First-principles data

When an O atom (bonded to 2 In, 1 Ga and 2 Zn; 3.01 Å from the defect) at an O vacancy (charge 0; the missing O was bonded to 1 In, 1 Ga and 2 Zn; nearest metals In at 1.7 Å, Zn at 1.9 Å, Zn at 2.1 Å, Ga at 2.6 Å and In at 3.3 Å) in a-InGaZnO4 is calculated with HSE06 on r2SCAN geometries (remark: such values missed their lab check; a learned potential made the glass), the quadrupole coupling C_Q of ¹⁷O is 1.40 MHz.